Calculated properties

1. Sn substituting for Al at the (112)[1-10] symmetric tilt grain boundary in θ-CuAl2, 1.21 solute atoms per nm²: PBEsol (remark: not checked against measurements; may include another fault beside the boundary; a lower structure may exist) segregation energy from the same sort of site in bulk CuAl2 (negative if bound) at the most stable site -0.22 eV